DFT results

compound & space group & theory & conduction-band density-of-states effective mass [mₑ] & effective density of states for electrons at T = 300 K [per cm³] & energy offset of the second conduction band from the first [eV] & m$_h$ [mₑ] & density-of-states mass m$_d$* for holes [mₑ] & N$_V$ (300 K) [per cm³] \\
\hline
Ba(SeH)F & #38 & r2SCAN meta-GGA & 0.49 & 8.6e+18 & 1.08 & 0.89 & 1.2 & 3.4e+19 \\
Ba$_4$As$_2$Te & #141 & r2SCAN+rVV10 & 0.33 & 4.7e+18 & 0.13 & 1.4 & 1.4 & 4e+19 \\